Computed values

* [Sn(C6H4O2)(OH)]⁻(aq), distorted trigonal pyramidal, singlet, ligand bound by 2 phenolic O; ligand, in any protonation state: catecholate: ωB97M-V/SMD//B3LYP-D4 with no outer waters Wiberg bond order from Sn to the ligand's phenolic O 0.50, Wiberg index W_Sn–OH 0.59